Calculated properties

Task: estimate the DD-PBE0 on HSE06 geometries result for the Oᵢ defect in wurtzite aluminum nitride (charge -1, spin 1/2, about Cs symmetry, nucleus: Al with 4 N at 1.77 to 1.91 Å, 1.77 Å from the atom with the most spin) (remark: this charge is never the stable one).
Answer: N↑ − N↓ in the atom's Voronoi cell -0.001 electrons

Q: What does DD-PBE0 on HSE06 geometries give for Nᵢ-N_C in 4H-silicon carbide [P6₃mc] (4H polytype, charge +1, spin 1/2, on the quasi-cubic site of C, about Cs symmetry, nucleus: Si with 2 N at 1.67 to 1.85 Å and 2 C at 1.86 Å, 2.45 Å from the atom with the most spin)?
A: The N↑ − N↓ in the atom's Voronoi cell is 0.031 electrons.